We ran HSE06 on tetragonal ZrIr₂Co in No. 123 and found that its computed bandgap energy is 0.0 eV.
We ran BLYP on orthorhombic Ca₂CoCuN₂ in No. 47 (remark: doubtful: the gap is so narrow that the bands may be crossed or inverted) and found that its computed bandgap energy is 0.1 eV.